Computed values

DFT-HSE06 gives a (10-10)-oriented surface of hexagonal CaPtSn (#189) (d_slab = 6.4 Å) a work function Φ of 2.66 eV.
DFT-PBEsol predicts that tetragonal Ti3Ag2Al (#123) has a magnetic moment of 0.03 Bohr magnetons per atom.
DFT-r2SCAN predicts that tetragonal BaCuNiP4 (#119) has a density of 5.030 g cm⁻³, an average nearest-neighbour interatomic distance of 2.383 angstrom, an average distance from Ni to its 4 nearest neighbors of 2.220 angstrom and an average distance from Cu to its 4 nearest neighbors of 2.288 angstrom.
DFT-r2SCAN gives a (010)-oriented surface of monoclinic Ca2ZrSnS6 (#14) (d_slab = 10.5 Å) an electron affinity χ of 5.14 eV.
DFT-PBEsol predicts that neutral Vac(In) in tetragonal Li2InGaSe4 (#82) (relative to the pure elements, supercell of 40 atoms) has a defect formation energy of 4.47 eV.
DFT-r2SCAN gives Hg substituting for Au (4-fold site) in Ba2PdAu3Zn4 (P-4m2) (1 in 12) a substitution energy of 0.70 eV.
DFT-PBEsol gives a (110)-oriented surface of cubic VRuRhZn (#216) (d_slab = 6.3 Å) a surface energy σ of 2.51 J m-2.
vdW-DF2 predicts that monoclinic Cs2H4AsPO8 (#5) (remark: doubtful: it includes the strain energy of another functional's geometry) has an excess enthalpy over a mechanical mixture of Fdd2 CsH2PO4 and Fdd2 CsH2AsO4 of 1.577 meV atom⁻¹.
EV93 gives a (010)-oriented surface of orthorhombic Au6Ag2Ge (#65) (d_slab = 7.0 Å) a work function Φ of 4.16 eV.
DFT-r2SCAN predicts that Si(N) (site 1 of 3) in monoclinic Ga3AlN3P (#6) (substituted fraction x = 1/12) has a substitution energy of 4.13 eV.
MACE-MPA-0 (machine-learned potential) gives monoclinic Ta3WN4 (#5) an atomic volume of 10.7 Å³ per atom.
DFT-PBEsol gives a (001)-oriented surface of monoclinic SnZnGe2O6 (#15) (d_slab = 10.6 Å) an ionisation energy of 5.93 eV.
In experiments on RuO2 (P42/mnm), the band gap is 0 eV (rutile, metallic, no gap). PBEsol+DMFT gives rutile-type RuO2 a calculated VBM–CBM gap of 0.00 eV.
DFT-PBEsol gives orthorhombic BeZnSe2 (#26) a formation energy from the elements of -0.71 eV/atom.
optB88-vdW predicts that S(O) in rhombohedral Rb3WO3F3 (#146) (substituted fraction x = 1/9) (remark: doubtful: it includes the strain energy of another functional's geometry) has a substitution energy of 2.62 eV.
DFT-r2SCAN predicts that neutral Vac(Sn) (14-fold site) in martensitic NbCo2Sn (relative to the pure elements, supercell of 32 atoms) (remark: doubtful) has a defect formation energy of 2.07 eV.
BLYP gives neutral Te(Se) (site 1 of 3) in rhombohedral Pb3CdSe3Te (#160) (relative to the pure elements, supercell of 32 atoms) a defect formation energy of 0.40 eV.
rVV10 gives In(Sn) (next to 4 S and 2 Se) in triclinic Nb2Sn3S6Se4 (#1) (substituted fraction x = 1/6) (remark: doubtful: it relaxed to a cell whose proportions differ from the given one's by over 8%) a substitution energy of 0.06 eV.
DFT-r2SCAN predicts that a neutral Te vacancy (site 5 of 5) in CdHg5SeTe5 (P1) (24-atom cell) has a calculated largest gap near E_F of 0.392 eV and a calculated gap between the highest occupied and lowest unoccupied levels of 0.392 eV.
DFT-PBEsol predicts that a (100)-oriented surface of tetragonal MgLa2Co2 (#127) (d_slab = 10.9 Å) has a work function Φ of 2.31 eV.
DFT-PBEsol predicts that tetragonal K2MoOF5 (#107) (remark: doubtful) has an average electron effective mass of 6.04 m_0.
DFT-PBEsol gives Pt7Cu5 (C2/m) a lowest Γ-point phonon frequency excluding acoustic modes (imaginary reported as negative) of 56.34 cm-1.
DFT-r2SCAN predicts that orthorhombic LaAgGa2 (#63) has a bulk modulus K of 71 GPa.
PET-OMat-S (machine-learned potential) predicts that a (110)-oriented surface of tetragonal Ti3Fe2Ga (#123) (d_slab = 8.2 Å) has a surface energy σ of 1.86 J m-2.
GLLB-SC gives monoclinic Mg4HgPbSe4Te2 (#8) a hole effective mass (harmonic mean over directions) of 1.190 m_0.
r2SCAN+SOC gives tetragonal MgTaNi2 (#123) a density of electronic states g(E) within roughly 0.4 eV on either side of the Fermi level of 0.598 states/eV per atom.
DFT-r2SCAN gives Hg(In) in InSb (substituted fraction x = 1/16) a substitution energy of 0.89 eV.
HSEsol predicts that triclinic Ga2Al2AsSb3 (#1) has a calculated largest gap near E_F of 0.978 eV and a calculated gap between the highest occupied and lowest unoccupied levels of 0.978 eV.
DFT-HSE06 gives the (110) surface of BaSrSi (F-43m) (13.6 Å film) an ionisation energy of 2.77 eV.
HISS gives trigonal RuRh3Co2 (#156) a density of electronic states g(E) within roughly 0.2 eV on either side of the Fermi level of 0.360 states/eV per atom, a spin polarisation near the Fermi level of -14.17 % and a largest single-site spin moment (m_max) of 2.292 μ_B.
MS-B86bl gives a sheet of NbPo2H (R3m) (3 layers) an ionisation energy of 4.11 eV.
HSEsol predicts that BaFe4Sb12 (Im-3) has a density of electronic states g(E) within roughly 0.4 eV on either side of the Fermi level of 0.242 states/eV per atom, a spin polarisation near the Fermi level of -54.33 % and a largest single-site spin moment (m_max) of 1.099 μ_B.